harmonic transition-state theory on optB88-vdW//rev-vdW-DF2 gives the reaction MoHCp(CO)3* → MoCp(CO)3* + H* on Mo(110) precovered with 9.1 NH per nm² (surface cell area 1.75 nm²) (remark: the same calculation in rev-vdW-DF2 missed its lab check on clean surfaces' barriers; the layer has a lower arrangement that the search missed; no saddle was found on the path; may be too fast, as any rise to the separated fragments isn't counted) a log10(sr) at 300 °C, with sr the reactive sticking coefficient without blocking by the layer of 0.0.
harmonic transition-state theory on RPBE//rev-vdW-DF2 predicts that the surface reaction CH3CH2OH_ads → CH2CH2OH_ads + H_ads on Ru(0001) with 11.8 × 10¹⁴ cm⁻² of preadsorbed F (surface cell area 1.02 nm²) (remark: the barrier may be too high, as the path starts above the reactants' lowest state; any barrier to entering the layer is left out) has a log10(sr) at 300 °C, with sr the reactive sticking coefficient without blocking by the layer of -21.1.
harmonic transition-state theory on RPBE//rev-vdW-DF2 gives the reaction Rh(MeCp)(chd)* → Rh(cyclo[CH2CHCHCHCHCH])(MeCp)* + H* on Rh(211) precovered with 1.7 (MeCp) per nm² (1.78 nm² cell, chd: 1,3-cyclohexadiene) (remark: the layer has a lower arrangement that the search missed; the barrier may be too high, as the path starts above the reactants' lowest state; the saddle has no imaginary mode on a rigid slab; DFT didn't follow the whole path; may be too fast, as any rise to the separated fragments isn't counted) a log10(sr) at 300 °C, with sr the reactive sticking coefficient without blocking by the layer of -27.9.
harmonic transition-state theory on r2SCAN+rVV10//rev-vdW-DF2 gives the elementary step IrCl(CO)3* → Ir(CO)3* + Cl* on C2H5-covered Ir(111) with 3.9 preadsorbed C2H5 per nm² (surface cell area 1.03 nm²) (remark: the same calculation in rev-vdW-DF2 missed its lab check on clean surfaces' barriers; the saddle has no imaginary mode on a rigid slab; may be too fast, as any rise to the separated fragments isn't counted) a log10(sr) at 300 °C, with sr the reactive sticking coefficient without blocking by the layer of 0.0.